Compound; System; Method; Remark; Result
gas-phase dissociation SeCl(NMe2)⁻ (in loosely held pieces) → SeCl + NMe2⁻; -; ωB97M-V//ωB97X-D3(BJ); not checked against measurements; dissociation energy at 0 K 3.46 eV
wz-AlN:Mg,Ta with 25% Mg and 12.5% Ta as percentages of all cation sites; (0001) film at -1% biaxial strain, one quasi-random Al30Mg12Ta6N48 cell; r²SCAN+rVV10; this method missed its lab check; electromechanical coupling coefficient k_t² 11.0 %
interstitial H in amorphous In2O3; -; DD-PBE0; "a learned potential made the glass; the activation energy is too high, to judge by measurements"; standard deviation over samples of the barrier to long-range migration out of the deepest site, charge state +1 0.08 eV
SiO2 on Si(001), model 3; Si dangling bond (backed by three Si, a model of the Pb1 centre) near the interface, 1.1 Å into the Si from interface 1; HSE06; "one site in one model; this method failed its lab check"; "ε(0/-1) − E_VBM, a-SiO2 4.50 eV; trap level (0/-1) below EC of a-SiO2 2.97 eV"
zb-Zn0.67Mg0.33O supercell with Na substituted at 4.17% of the cation positions and 2.08% of the O positions emptied to compensate; stress-free, one quasi-random Zn30Mg16Na2O47 cell; r2SCAN; not checked against measurements; cell parameter a 4.577 angstrom
non-crystalline RuO2 skin on Ru(0001) carrying 3.8 OH groups per nm² (native oxide of ruthenium, modelled); bis(dimethylamino)dimethylsilane adsorbed, 1.57 nm² cell; r²SCAN+rVV10; "includes a change of the surface's moments; includes a rearrangement of the surface; one patch of a glass that a learned potential made"; "closest approach of the molecule's N to any surface Ru atom 2.16 angstrom; maximum Si-N bond strain in the molecule on adsorption 9 %; sum of the Bader net atomic charges over the adsorbed molecule 0.33 e"
amorphous SiO2 with 4.1 OH per nm²; "tricarbonyl(trimethylenemethane)ruthenium adsorbed on a full inhibitor layer of butanoic acid (bound by nPrCOOH + OH* → C4H7O2* + H2O; 3.4 per nm²), less one molecule per cell,, 1.45 nm² cell, gas at 10 Pa"; transition-state theory on HSE06-D3(BJ)//r²SCAN+rVV10; "not checked against measurements; one patch of a glass that a learned potential made; the slab has a lower form; with estimated vibrations"; log₁₀ of the equilibrium fractional surface coverage of the undissociated molecule at 250 °C, reactions excluded -8.5
reaction Mo(N(CH3)2)3(NH3)* → Mo(N(CH3)2)2(NH3)* + N(CH3)2* on Mo/N-terminated β-Mo2N(001); -; harmonic transition-state theory on optB88-vdW//rev-vdW-DF2; the same calculation in rev-vdW-DF2 missed its lab check on barriers; "log10 of the forward rate constant in s⁻¹ at 200 °C 11.7; log10 of the forward rate constant in s⁻¹ at 300 °C 11.9; log10 of the forward rate constant in s⁻¹ at 400 °C 12.1; log10 of the site-normalized backward rate constant in s⁻¹ at unit coverages, 300 °C 3.4"
bcc Nb Σ3 (111)[1-10] symmetric tilt grain boundary containing Co solute; most stable site, one solute atom per 0.76 nm²; r2SCAN; a lower structure of the clean boundary exists; "nearest Nb neighbour distance from the Co solute 2.42 angstrom; Bader charge on the Co solute atom -1.20 e; Hirshfeld magnetic moment on the Co solute atom 1.03 μ_B; Voronoi cell volume of the Co solute 15.1 Å^3"
InGaZnO4 (amorphous); "Ga atom (bonded to 4 O; 3.87 Å from the defect) at interstitial H (charge +1; as a hydroxyl; nearest metals Zn at 2.3 Å, Zn at 2.4 Å, Zn at 2.5 Å, In at 2.5 Å and In at 2.7 Å)"; HSE06 on r²SCAN geometries; "such values missed their lab check; a learned potential made the glass"; NQCC C_Q for Ga-71 20.7 MHz
O-deficient site (V_O) with added N close to the a-Al2O3/a-In3GaZn2O8 interface; 5.2 Å into the amorphous Al2O3 from interface 1; r2SCAN; "one site in one model; a nearby site is lower; a lower state of another sort isn't counted; a lower structure may be missing; not checked against measurements"; "energy change on passivation, atoms exchanged with N2 molecules, Fermi level at midgap of amorphous In3GaZn2O8 (negative if exothermic) 2.32 eV; passivation reaction energy at the midgap Fermi level of amorphous In3GaZn2O8, NH3 consumed and 3/2 H2 formed (negative if exothermic) 3.31 eV"
4H-silicon carbide; carbon monovacancy next to chlorine replacing carbon, in its lowest form at each charge; HSE06; "its two charges lie on unlike sites or axes; not checked against measurements"; "(+3/+2) charge transition level above the VBM at -1.5% hydrostatic volume change 1.030 eV; (+3/+2) charge transition level above the VBM at +1.5% hydrostatic volume change 1.078 eV; ε(+3/+2) − E_VBM at -2% biaxial (001) strain 1.291 eV; ε(+3/+2) − E_VBM at +2% biaxial (001) strain 0.723 eV; (+3/+2) charge transition level above the VBM at -1% strain under uniaxial stress along [100], most favorable defect orientation 0.931 eV; (+3/+2) charge transition level above the VBM at +1% strain under uniaxial stress along [100], most favorable defect orientation 0.878 eV"
Ru(0001) (clean surface); "Mo atom (in Cl2MoO; bonded to O and 2 Cl, and to 2 Ru of the surface) of the adsorbed product of the step MoO2Cl2 → MoOCl2* + O*, coverage 0.99 per nm²"; r²SCAN+rVV10; the product may have lower forms; "bonded Mo–O distance 1.76 angstrom; Mo-Cl bond length (min) 2.28 angstrom; maximum Mo–Cl bond length 2.39 angstrom; shortest Mo–Ru bond length to the surface 2.35 angstrom; largest Mo(adsorbate)–Ru(surface) bond distance 2.69 angstrom; height z (z = 0 at the top heavy atom of the adsorbate-free surface) 2.1 angstrom"
SiN:H (Si-rich, amorphous, H content 13 at.%, model Si52N56H16); reaction Si-Si + H2O → Si-OH + H-Si of one molecule with one Si-Si bond, at one 2.26 Å bond picked for a low transition state, with the attacked Si bonded to 3 N and 1 Si, and the leaving Si to 3 N and 1 Si at angles of 96°, 109° and 122° to the bond; PBE0-D3(BJ) on r²SCAN+rVV10 geometries; "the glass is a bond-switching model; the highest of 2 saddles"; calculated band gap Eg at Γ for the transition structure 3.88 eV
bare Cu(111) versus methylated amorphous SiO2 (a model of SiOCH), with 2.8 Si-CH3 and 1.4 OH per nm²; "initial uptake of bis(ethylcyclopentadienyl)ruthenium after the inhibitor bis(dimethylamino)dimethylsilane (100 Pa; a layer with a one-molecule gap in each cell wherever it stays, which leaves SiOCH with none), precursor at 10 Pa"; transition-state theory on rev-vdW-DF2//r²SCAN+rVV10 (no better than guessing on published processes); "this method missed its lab check on sticking probabilities; first steps on ideal surfaces, not a film's selectivity; one patch of a glass that a learned potential made; the limits are for a further step that takes 1 s or no time; the slab may have a lower form; this approach missed its lab check on selectivity; uptake on Cu(111) may be too high; uptake on SiOCH may be too high"; "lower limit of the common logarithm of the Cu(111)-to-SiOCH uptake-rate ratio at 150 °C 12.1; lower limit of the common logarithm of the Cu(111)-to-SiOCH uptake-rate ratio at 250 °C 11.2; lower limit of the common logarithm of the Cu(111)-to-SiOCH uptake-rate ratio at 350 °C 8.9; upper bound of log_10(r_Cu(111)/r_SiOCH), r = uptake rate, at 150 °C 17.2; upper bound of log_10(r_Cu(111)/r_SiOCH), r = uptake rate, at 250 °C 13.0; upper bound of log_10(r_Cu(111)/r_SiOCH), r = uptake rate, at 350 °C 10.4"
zinc blende AlN with Sc on 12.5% of the cation sites; stress-free, one quasi-random Al42Sc6N48 cell; r²SCAN+rVV10; not checked against measurements; energy relative to the wurtzite-type (B4) structure 67.2 meV per formula unit
H interstitial near the amorphous Al2O3/amorphous InGaZnO4 interface; 4.5 Å into the amorphous InGaZnO4 from interface 1, bonded to 1 O at charge +1, bonded to 1 Ga at charge -1; HSE06; "one site in one model; the H stays a proton, with its electrons on the stack's own atoms; its depth differs with its charge; this method missed its lab check"; disproportionation energy U_eff for 2 D^q → D^(q+1) + D^(q−1), q = 0 -2.02 eV
one Sr atom on free-standing monolayer 1H-TaS2 with two S vacancies, one in each face and as close as they can be; where it lands; rev-vdW-DF2; the same calculation in r2SCAN+rVV10 missed its lab check; out-of-plane distance from the center plane of the sheet 2.89 angstrom
dissociative electron ionisation of an isolated GaFI2 molecule giving neutral GaFI, I⁺ and 2 outgoing electrons; -; CCSD(T)//ωB97X-D3(BJ); not checked against measurements; Eth (thermochemical, 0 K) 13.09 eV
perovskite SrTiO3 with 5 Ba for Sr in 8 formula units; one quasi-random cell, stress-free, space group Cm, pseudocubic axes a ≤ b ≤ c, single domain at 0 K and fixed strain; r²SCAN+rVV10 with PBEsol's Born charges and ε∞; "this method missed its lab check; functionals disagree over twofold along one direction; the cell is polar, so this may be a frozen ferroelectric's response; omits the quantum motion that keeps real SrTiO3 non-polar"; "average static dielectric constant 84.2; εs along a 82.9; static εr along b 84.8; static dielectric tensor component εcc 84.8"
Al-terminated D513 Cu2Al3(0001) with a flat, clean surface; cut with its top layer 0.95 Å above the next (Cu) layer, primitive surface cell; r²SCAN + Boltzmann transport; this method missed its lab check on pure metals; "diffuse scattering fraction 1 - p (0 for specular scattering) 0.512; thickness-normalized surface resistivity contribution, Δρ·t per surface, thick film 14.61 μΩ cm nm; diffuse fraction (1 − p) for the unrelaxed atomic positions, 0 for mirror-like reflection 0.512; thickness-normalized surface resistivity contribution, Δρ·t per surface, thick film, hypothetical perfectly diffuse surface 28.51 μΩ cm nm"
Cl-covered Ta(110) (3.3 Cl atoms per nm² on the terrace); etch step *TaCl + *Cl → TaCl2(g) (the Ta is an adatom, and takes Cl from the terrace), 1.23 nm² cell; transition-state theory on RPBE//r²SCAN+rVV10; "not checked against measurements; the products lie above the transition state"; "log10 of the first-order rate constant k (s⁻¹) for crossing the barrier at 25 °C 8.5; log10 of the first-order rate constant k (s⁻¹) for crossing the barrier at 250 °C 10.5; log10 of the first-order rate constant k (s⁻¹) for crossing the barrier at 600 °C 11.5"
a Ga dangling bond (backed by three N) near the interface of Al2O3 on Al0.25Ga0.75N(0001); 0.9 Å into the Al0.25Ga0.75N from interface 1, the Ga face, (0001), of Al0.25Ga0.75N against Al2O3, total charge 0, reaction: Ga-H + HF → Ga-F + H2; r²SCAN+rVV10; "one path at one site in one model; an end point may not be fully relaxed; not checked against measurements"; ETS − EIS 0.25 eV
bond scission of adsorbed OCH(O)NCHO that gives OCHNCHO* and O* on copper (111); -; optB88-vdW//rev-vdW-DF2; not checked against measurements; energy change of the surface reaction, each species adsorbed on its own -0.53 eV